DFT results

1. orthorhombic Pb2IrCa [Cmcm], -1% biaxial strain in the (001) plane: SG4 DOS near E_F (about ±0.2 eV) 0.521 states/eV per atom
2. monoclinic Al4TiIr3 [P2/m], on the lattice of Ir3CuAl4: r²SCAN DOS near E_F (about ±0.2 eV) 0.341 states/eV per atom
3. MoS2 [R-3m]: optB88-vdW DOS near E_F (about ±0.2 eV) 0.430 states/eV per atom, average Fermi velocity 3.705 10⁵ m/s
4. orthorhombic AgNa2Cl [Cmcm]: r²SCAN DOS near E_F (about ±0.2 eV) 0.141 states/eV per atom
5. Mg4Pd3In [P4/mmm], -1.2% uniaxial strain along [001]: GGA-PBEsol DOS near E_F (about ±0.2 eV) 0.336 states/eV per atom, E_strained − E_unstrained 0.020 meV atom⁻¹, stress along the uniaxial loading direction (positive for tension) -0.350 GPa
6. Ga5N2PAs2 [R3m]: r²SCAN DOS near E_F (about ±0.2 eV) 0.055 states/eV per atom
7. tetragonal Nb4TiC4 [I4/m], -2% uniaxial strain along [110]: r²SCAN DOS near E_F (about ±0.2 eV) 0.429 states/eV per atom, E_strained − E_unstrained 6.082 meV atom⁻¹, stress along the uniaxial loading direction (positive for tension) -8.194 GPa
8. PoSe3 [Im-3m], +2.25% biaxial strain in the (001) plane, other dimensions held: r²SCAN+SOC DOS near E_F (about ±0.2 eV) 0.544 states/eV per atom, average Fermi velocity 10.82 10⁵ m/s
9. trigonal TiK2N2 [P-3m1], +2.4% biaxial strain in the (0001) plane, other dimensions held: r²SCAN DOS near E_F (about ±0.2 eV) 0.487 states/eV per atom, E_strained − E_unstrained 11.62 meV atom⁻¹, average in-plane stress (σ_xx + σ_yy)/2 (tensile > 0) 4.024 GPa
10. rhombohedral Sn2Co3Ti2 [R3m]: BEEF-vdW DOS near E_F (about ±0.2 eV) 0.605 states/eV per atom, spin polarization P close to the Fermi level 96.33 %, largest local spin magnetic moment μ_spin 0.706 Bohr magnetons
11. tetragonal Rh4Mo [I4/mmm]: HSE (remark: doubtful) DOS near E_F (about ±0.2 eV) 0.630 states/eV per atom
12. trigonal TiZrSe2Te2 [P3m1], at 1.5 GPa: LDA DOS near E_F (about ±0.2 eV) 0.365 states/eV per atom
13. tetragonal AuAgPt6 [P4/mmm], +3% biaxial strain in the (001) plane: TPSS DOS near E_F (about ±0.2 eV) 0.933 states/eV per atom
14. tetragonal HgCd4SeTe4 [I4mm], on the lattice of Pb4HgSeTe4: r²SCAN+rVV10 (remark: doubtful: a control may not isolate what it is meant to, or may not be quite as described) DOS near E_F (about ±0.2 eV) 0.522 states/eV per atom
15. AlBPSb [Pm]: GGA-PBEsol DOS near E_F (about ±0.2 eV) 0.136 states/eV per atom
16. Ta3Ru4Zn [R-3m]: N12 DOS near E_F (about ±0.2 eV) 0.559 states/eV per atom
17. TaCrIr6 [P4/mmm]: LDA DOS near E_F (about ±0.2 eV) 0.695 states/eV per atom, spin polarization P close to the Fermi level 39.71 %, largest local spin magnetic moment μ_spin 1.676 Bohr magnetons
18. monoclinic SnGePb4 [Cm], -3% uniaxial strain along [010]: r²SCAN DOS near E_F (about ±0.2 eV) 0.200 states/eV per atom, E_strained − E_unstrained 3.701 meV atom⁻¹, stress along the uniaxial loading direction (positive for tension) -1.084 GPa
19. monoclinic AuLaZn2Te4 [P2/m], at 3 GPa: r²SCAN (remark: doubtful: the cell's symmetry or starting geometry may have kept it from a lower structure) DOS near E_F (about ±0.2 eV) 0.199 states/eV per atom
20. La3Cu2Zn4 [C2/m], +1.2% shear strain between [100] and [010]: SOGGA11 DOS near E_F (about ±0.2 eV) 0.860 states/eV per atom
21. cubic SbTe [Fm-3m]: HSE DOS near E_F (about ±0.2 eV) 0.594 states/eV per atom, average Fermi velocity 14.57 10⁵ m/s
22. tetragonal Al3WCo2 [P-4m2]: AM05 DOS near E_F (about ±0.2 eV) 0.940 states/eV per atom
23. tetragonal NiCa3N2O [P4/mmm]: SOGGA (remark: not the ground state) DOS near E_F (about ±0.2 eV) 0.280 states/eV per atom, spin polarization P close to the Fermi level -27.57 %, largest local spin magnetic moment μ_spin 0.893 Bohr magnetons
24. trigonal Ni4Co3Fe3 [P3m1]: HSE DOS near E_F (about ±0.2 eV) 0.432 states/eV per atom, spin polarization P close to the Fermi level -54.00 %, largest local spin magnetic moment μ_spin 2.996 Bohr magnetons
25. Cr2N [P42/mnm]: GGA-PBEsol DOS near E_F (about ±0.2 eV) 1.192 states/eV per atom, energy relative to the P-31m phase 73.93 meV atom⁻¹
26. tetragonal NiCuTi4 [P4/mmm]: HISS DOS near E_F (about ±0.2 eV) 0.476 states/eV per atom
27. hexagonal AlPtFe [P63/mmc]: AM05+SOC DOS near E_F (about ±0.2 eV) 0.939 states/eV per atom, largest local spin magnetic moment μ_spin 2.660 Bohr magnetons, maximum magnitude of the site-projected orbital moment 0.072 Bohr magnetons
28. ZrNi2In5 [I4/mmm], +1.5% biaxial strain in the (001) plane: GGA-PBEsol DOS near E_F (about ±0.2 eV) 0.376 states/eV per atom, E_strained − E_unstrained 3.893 meV atom⁻¹, average in-plane stress (σ_xx + σ_yy)/2 (tensile > 0) 2.213 GPa
29. tetragonal Pt2Ag5 [I4/mmm], on the lattice of Ag5Cu2: r²SCAN DOS near E_F (about ±0.2 eV) 0.528 states/eV per atom
30. trigonal NiPtCo [P3m1]: r²SCAN DOS near E_F (about ±0.2 eV) 0.978 states/eV per atom, average Fermi velocity 3.780 10⁵ m/s, spin polarization P close to the Fermi level -69.03 %, largest local spin magnetic moment μ_spin 2.010 Bohr magnetons
31. orthorhombic GaInAsSb [Pmmn]: r²SCAN (remark: doubtful) DOS near E_F (about ±0.2 eV) 0.310 states/eV per atom
32. Fe5CoPd2Ni2 [P4/mmm], -1% biaxial strain in the (001) plane: HSE (remark: doubtful: it relaxed to a cell whose proportions differ from the given one's by over 8%) DOS near E_F (about ±0.2 eV) 0.285 states/eV per atom, spin polarization P close to the Fermi level -24.21 %, largest local spin magnetic moment μ_spin 3.543 Bohr magnetons, E_strained − E_unstrained 0.127 meV atom⁻¹, average in-plane stress (σ_xx + σ_yy)/2 (tensile > 0) -0.478 GPa